With r²SCAN, we obtain for N at the Σ = 9 (114)[1-10] symmetric tilt grain boundary in fcc Cu (solute coverage 0.92 atoms/nm²) (remark: this method missed its lab check; a lower structure may exist) a segregation energy from its most stable site in bulk Cu (negative if bound) (most stable site) of -0.54 eV.